Simulation summary

With MACE-MPA-0 (machine-learned potential), we obtain for monoclinic HfTi2Nb3C5N in Cm, monoclinic a mean atomic volume of 11.1 A^3/atom.
With DFT-PBEsol, we obtain for the (010) surface of WMo3 in Cmmm (4.4 Å film) an E_surf of 3.08 J/m2.
With DFT-r2SCAN, we obtain for a (010) slab of orthorhombic In2GaAsSb2 in Imm2, orthorhombic (film thickness 8.6 Å) an E_surf of 0.37 J/m2.
With optB88-vdW, we obtain for a (0001) film of Ru (about 11 Å thick, with Ir for the outermost Ru) a workfunction of 5.69 eV.
Calculations on tetragonal Ga4Al4PNSb6 in I-42m, tetragonal with PET-OMAD-S (machine-learned potential) yield a longitudinal wave speed cL in a polycrystal of 4.466 km/s, a polycrystalline transverse sound velocity of 2.442 km/s and a θD from elastic constants of 278.1 K.
Calculations on monoclinic In2AlN2P in Cm, monoclinic with SevenNet-0+D3(BJ) (machine-learned potential) yield a θD from elastic constants of 305.4 K.
With PBE0@PBE, we obtain for a (100) slab of monoclinic CdSn2O3 in C2/m, monoclinic (film thickness 13.7 Å) a computed energy band gap of 2.68 eV.
With DFT-PBE, we obtain for S substituting for Sb in InGaAsSb in R3m (1 in 7) a near-Fermi-level density of states (DOS, window half-width ≈ 0.4 eV) of 0.123 states/eV per atom.
With rev-vdW-DF2, we obtain for a 2D slab of hexagonal boron monoarsenide in P-6m2, hexagonal (layer count 2) an avg. NN distance rNN of 1.956 Å, a thickness between the outermost atoms of 3.748 Å and an average interlayer distance d of 3.694 Å.
With DFT-PBE, we obtain for a (0001) slab of trigonal VAlBi in P3_112, trigonal (film thickness 7.2 Å) a magnetic moment of 0.67 μB/atom.
Calculations on tetragonal CdSc2S4 in I-4, tetragonal with DFT-r2SCAN yield a computed largest energy gap near the Fermi level of 2.732 eV and a computed gap between the highest occupied and lowest unoccupied levels of 2.732 eV. Measurements on CdSc2S4 (spinel, Fd-3m) find an optical gap of 2.3 eV (optical absorption).
With DFT-PBEsol, we obtain for a (001) slab of orthorhombic Ti3Sn in Cmcm, orthorhombic (film thickness 9.4 Å) an avg. NN distance rNN of 2.753 Å, a slab thickness between the outermost nuclei of 7.585 Å and a closest atom–atom distance of 2.718 Å.
Calculations on a (010) slab of monoclinic SnMgO2 in P2_1/m, monoclinic (film thickness 5.3 Å) with DFT-PBEsol yield an avg. NN distance rNN of 2.013 Å, a slab thickness between the outermost nuclei of 3.646 Å and a closest atom–atom distance of 1.968 Å.
With DFT-r2SCAN, we obtain for monoclinic NbW3Se2S6 in Pm, monoclinic a near-Fermi-level density of states (DOS, window half-width ≈ 0.4 eV) of 0.342 states/eV per atom.
With DFT-PBE, we obtain for a 2D slab of monoclinic MoReSe4 in C2/m, monoclinic (1L) a near-Fermi-level density of states (DOS, window half-width ≈ 0.2 eV) of 0.422 states/eV per atom.
With HSE06@PBE, we obtain for a sheet of brucite MgH2O2 in P-3m1 (1 layer) a computed energy band gap of 4.96 eV.
With SevenNet-l3i5 (machine-learned potential), we obtain for MnZnOTe in P3m1 a C44 of 12.74 GPa.
Calculations on Nb3Se2S4 in P1 with DFT-r2SCAN (remark: doubtful) yield a near-Fermi-level density of states (DOS, window half-width ≈ 0.4 eV) of 0.668 states/eV per atom.
With HSE06@PBE, we obtain for a (110) slab of orthorhombic ZrSnS4 in Imma, orthorhombic (film thickness 10.2 Å) an E_vac − E_CBM of 4.72 eV.
Calculations on orthorhombic ordered Ga0.5Al0.5N in Pmc2_1, orthorhombic with GLLB-SC yield a computed energy band gap of 4.75 eV.
With DFT-PBEsol, we obtain for a (001) slab of orthorhombic cobalt monoboride in Pnma, orthorhombic (film thickness 7.8 Å) an E_surf of 3.61 J/m2.
With DFT-r2SCAN, we obtain for Bi_Te (site 1 of 3) in trigonal ordered CdSe0.25Te0.75 in P3m1, trigonal (substitution level 1/12) (remark: doubtful: the moment doesn't fit the electron count, so bands are partly filled on this k-mesh) a M_tot per cell of 0.778 μB and a largest local spin magnetic moment μ_spin of 0.229 μB.
With DFT-r2SCAN, we obtain for monoclinic ordered In0.5Ga0.5AlO3 in Cm, monoclinic a heat of formation of -2.47 eV atom⁻¹.
Calculations on Bi substituting for Ti in MnTiO3 in R3c (1 in 8) with DFT-PBEsol yield a M_tot per cell of 1 μB and a largest local spin magnetic moment μ_spin of 4.199 μB.